DFT results

Calculations on barium at the silicon position in orthorhombic Si₂CN₄ in Aea2, No. 41 with r²SCAN (remark: this charge state isn't settled) yield a Bader charge on Ba for defect charge state q = +2 of 1.63 e and a Bader charge on Ba for defect charge state q = +1 of 1.61 e.